First-principles data

| Crystal | Symmetry | Case | Method | Remark | Result |
|---|---|---|---|---|---|
| Al1 In1 N3 Sc1 | P3m1 | (0001)-plane biaxial strain: +1%, cell clamped out of plane | DFT-PBEsol | - | lowest ω_opt(Γ) (< 0 if imaginary) 127.7 1/cm; mean electronic dielectric constant ε∞ 8.334; orientationally averaged refractive index in the long-wavelength limit 2.887; signed birefringence (nε − nω) -0.014 |
| Co1 Mn2 Pd1 | P4/mmm | - | PET-OMat-S (machine-learned potential) | - | lowest ω_opt(Γ) (< 0 if imaginary) 151.2 1/cm |
| As1 B1 | P-6m2 | - | GFN1-xTB (tight binding) | - | lowest ω_opt(Γ) (< 0 if imaginary) -224.4 1/cm |
| B2 CoGa | Pm-3m | -4.5% biaxial strain in the (001) plane, other dimensions held | DFT-PBEsol | doubtful: differences from other cells or methods may come from unequal k-meshes, smearings or other settings | lowest ω_opt(Γ) (< 0 if imaginary) 291.8 1/cm |
| In1 N2 Sc1 | R-3m | (0001)-plane biaxial strain: -3.6%, cell clamped out of plane | DFT-PBEsol | - | lowest ω_opt(Γ) (< 0 if imaginary) 155.8 1/cm |
| Na1 Se2 Yb1 | R-3m | - | DFT-PBE | - | lowest ω_opt(Γ) (< 0 if imaginary) 102.4 1/cm |
| Cd3 Na2 Te4 | P-43m | - | DFT-PBEsol | - | lowest ω_opt(Γ) (< 0 if imaginary) 38.26 1/cm |
| hcp Ir | - | -2% (0001) biaxial strain | DFT-PBEsol | - | lowest ω_opt(Γ) (< 0 if imaginary) 123.9 1/cm |